r2SCAN gives a Ga atom (bonded to 4 O; 2.84 Å from the defect) at interstitial H (charge -1; as H on metal; nearest metals Ga at 1.5 Å, Ga at 2.5 Å, Ga at 2.8 Å, Ga at 3.0 Å and Ga at 3.2 Å) in Ga2O3 in the amorphous state (remark: such values missed their lab check; a learned potential made the glass; usually not the lowest form at this charge; includes a lasting rearrangement of the glass) a quadrupole coupling C_Q of ⁷¹Ga of 14.0 MHz and a field-gradient asymmetry η of 0.23.
HSE06-D3(BJ)//r²SCAN+rVV10 gives the etch step (*Ge)(*GeH)Ge(OH)2 + H2O(g) → (*Ge)Ge(OH)3 + *GeH2 (H2O breaking the Ge-Ge chain bond; once the site has reacted with 1 H2O) on H-covered Ge(110) with one adatom bound to each topmost Ge (supercell cross-section 1.36 nm²) (remark: its k-points omit Γ, so the gap may be too wide) a calculated gap of the thin slab with its surface states (before the step) of 2.38 eV, a highest occupied level of the slab (before the step, relative to vacuum) of -5.19 eV, a lowest unoccupied level of the slab (before the step, relative to vacuum) of -2.80 eV, a calculated gap of the thin slab with its surface states (at the transition state) of 1.98 eV and a calculated gap of the thin slab with its surface states (with the products adsorbed) of 2.10 eV.
r²SCAN ΔSCF on r²SCAN+rVV10 geometries predicts that a surface W atom (bonded to 10 W, and to 3 C of the adsorbate; 0.1 Å above the adsorbate-free surface's top heavy atom) beside intact adsorbed benzaldehyde on bare W(110) (coverage 0.88 per nm²) (remark: its lab check passed, but had no case like this) has a core-level W 4f7/2 binding energy (from the Fermi level, calibrated to one measured line) of 31.25 eV, a core-level W 4f7/2 binding-energy shift (relative to the substrate's own line) of -0.14 eV, an initial-state part of the W 4f7/2 shift (relative to the substrate's own line) of 0.01 eV and a final-state (screening) part of the W 4f7/2 shift (relative to the substrate's own line) of -0.15 eV.
r2SCAN predicts that an In atom (bonded to 6 O; 3.66 Å from the defect) at an O vacancy (charge 0; the missing O was bonded to 2 Ga and 1 Zn; nearest metals Ga at 1.5 Å, Ga at 1.6 Å, Zn at 2.2 Å, Zn at 3.6 Å and Zn at 3.6 Å) in amorphous oxide with a metal composition of In:Ga:Zn = 1:4:1 (remark: not checked against measurements; a learned potential made the glass; with the core hole its sign may differ) has an initial-state In 1s binding-energy shift (relative to its element's mean in the defect-free film) of -0.17 eV and an initial-state In 1s binding-energy shift (relative to the same atom without the defect) of 0.15 eV.
HSE06-D3(BJ) on r²SCAN+rVV10 geometries predicts that an antiparallel bilayer of MgCl2 on GaS in AbbA AcB stacking (sites lettered from the bottom, anions in capitals, strained to a common lattice) (remark: not checked against measurements) has an electrostatic potential step (vacuum above minus below) of 32.3 mV.
DD-PBE0 on HSE06 geometries predicts that Sn on P's site in zinc-blende GaP in F-43m (charge +1, spin 1, about C3v symmetry, nucleus: P with 4 Ga at 2.34 to 2.36 Å, 3.9 Å from the atom with the most spin, mean of 3 alike) (remark: the ground state is unsure) has a net spin on the atom (in its Voronoi cell) of 0.019 electrons.
harmonic transition-state theory on rev-vdW-DF2 gives the reaction cyclo[CH(SiI2)CHCHCHCH]* → cyclo[CH(SiI)CHCHCHCH]* + I* on Si-terminated hexagonal MoSi2(10-11) (remark: this method missed its lab check on barriers; the surface itself rearranges; the saddle has no imaginary mode on a rigid slab; the barrier may be too low, as DFT didn't follow the whole path) a log10 of the forward rate constant in s⁻¹ (200 °C) of 11.0, a log10 of the forward rate constant in s⁻¹ (300 °C) of 11.2, a log10 of the forward rate constant in s⁻¹ (400 °C) of 11.4 and a log10 of the backward rate constant in s⁻¹ (300 °C, per site at unit coverages) of 1.6.
ωB97X-D3(BJ) predicts that the gas-phase ligand exchange Ti(N(CH3)2)2Cl2 + Si2H6 → TiH(N(CH3)2)2Cl + SiH3SiH2Cl has a Ti-Cl distance (reacting bond in the first reactant) of 2.23 Å, a Ti-Cl Mayer bond order (reacting bond in the first reactant) of 1.03, a Hirshfeld charge on the Ti in the first reactant of 0.45 e, a Si-H distance (reacting bond in the second reactant) of 1.49 Å, a Si-H Mayer bond order (reacting bond in the second reactant) of 0.95 and a Hirshfeld charge on the Si at the reaction site in the second reactant of 0.2 e.
rev-vdW-DF2 predicts that H at the transition state for diffusion into the stepped Rh(211) surface (7 H adatoms per cell (9.9 per nm²), the least tightly bound one between its lowest-energy adsorbed and absorbed (up to 2.15 Å deep) states, the rest staying on the surface) (remark: the saddle leads to a state with another adatom moved) has a height of H above the clean surface's top atoms of -1.32 Å, a distance from H to the nearest Rh of 1.68 Å, a distance from H to the nearest other H of the layer of 2.97 Å and a Bader charge of H of -0.12 e.
a mean-field microkinetic model on optB88-vdW//rev-vdW-DF2 (worse than guessing on published processes) predicts that the thermal ALD process for CoSi2 with CoH(PF3)4 as the first precursor and SiH3Cl as the second reactant on Si-terminated CoSi2(111) (doses: 10 Pa for 2 s then 100 Pa for 10 s, with 5 s purges) (remark: this model missed its lab check; growth from the precursor alone may be false; some by-products' volatility is assumed; no growth of CoSi2; that may be false, as this functional puts deposition too far uphill) has a net Co growth per cycle (100 °C) of 0.00 atoms/nm², a net Si growth per cycle (100 °C) of 0.00 atoms/nm², a net Co growth per cycle (200 °C) of 0.00 atoms/nm² and a net Si growth per cycle (200 °C) of 0.00 atoms/nm².
RPBE//rev-vdW-DF2 gives the reaction HCOOH* → CHOH* + O* on Mo(110) precovered with 1.1 PhMe per nm² (1.75 nm² cell) (remark: any barrier to entering the layer is left out) an energy of the transition state relative to the gas-phase reactant of -0.09 eV.
r²SCAN+rVV10 gives the band of the bend of OH bonded to two Hf (the 4th highest in wavenumber of 4 such; one mode per cell) at the reacting site after the step O-H* + SiH3(NSi2H6) → O-SiH3* + disilazane on hydroxylated monoclinic HfO2(-111) slab carrying 2.3 bridging and 2.3 terminal OH groups per square nanometer (supercell cross-section 1.3 nm²) (remark: such values missed their lab check in r2SCAN+rVV10; the product may have lower forms) a harmonic wavenumber of 663 cm-1 and a harmonic wavenumber with D in place of H of 486 cm-1.
DD-PBE0 on HSE06 geometries predicts that a nearest-neighbor Ge_{Al}–Zn_{Al} pair in w-AlN (charge -1, spin 1/2, about C1 symmetry, nucleus: Zn with 4 N at 2.01 to 2.06 Å, part of the defect, 3.24 Å from the atom with the most spin) (remark: this charge is never the stable one) has a quadrupole coupling eQVzz/h of ⁶⁷Zn of 4.51 MHz and a net spin on the atom (in its Voronoi cell) of 0.000 electrons.
RPBE ΔSCF on r²SCAN+rVV10 geometries gives a Si atom (bonded to 2 F, and to N of the surface) of intact adsorbed SiF2 on pristine TiN(100) (at a coverage of 0.86/nm²) (remark: not checked against measurements) a core-level Si 2p3/2 binding-energy shift (relative to Si bonded to 2 F in gaseous SiF2, after adding the adsorbate-free surface's work function) of -6.07 eV.
r²SCAN on HSE06 geometries predicts that a nearest-neighbor Mg_{B}–N_{B} pair in h-BN (at the measured lattice, charge 0, spin 1/2, about C1 symmetry, nucleus: N with 3 B at 1.43 to 1.44 Å, 2.87 Å from the atom with the most spin) has a quadrupole coupling eQVzz/h of ¹⁴N of -0.33 MHz and a net spin on the atom (in its Voronoi cell) of 0.033 electrons.
r²SCAN+rVV10 gives a neutral 180° wall between polar domains in SnS-structured monolayer PbGeS2 (top Ge–S, bottom Pb–S) (two walls every 6 cells, initial wall centre on a row whose metal sits up) (remark: not checked against measurements; the wall may be at a saddle, and functionals differ widely) a wall energy (negative if stripes are preferred) of 86.19 meV/Å and a peak polar displacement between the walls as a share of the uniform layer's of 1.12.